Simulation summary

PBEsol run on ordered Mg₂Si₀.₅Ge₀.₅ [#123] finished: energy of mixing from Mg2Si and Mg2Ge in the Fm-3m structure = 0.089 meV/atom